First-principles data

At the r2SCAN meta-GGA level, L12 Fe3Ga in Pm-3m, cubic (treated as non-magnetic) shows an average DOS within approximately ±0.4 eV of the Fermi level of 2.260 states/eV per atom and an energy difference E − E(FM start) of 1097 meV per Fe atom.